{"compound": "monoclinic HfO2", "space_group": "P21/c", "system": "Mg on Hf's site next to W on Hf's site, charge -2, spin 1, about C1 symmetry, nucleus: Hf with 7 O at 2.06 to 2.25 Å, 3.41 Å from the atom with the most spin", "method": "hybrid DFT (HSE06)", "remark": "hardly checked against measurements for such a metal; the isotropic part lacks core polarization", "principal ¹⁷⁷Hf hyperfine value (smallest in size) [MHz]": 7.45, "principal ¹⁷⁷Hf hyperfine value (middle in size) [MHz]": 7.94, "principal ¹⁷⁷Hf hyperfine value (largest in size) [MHz]": 8.40}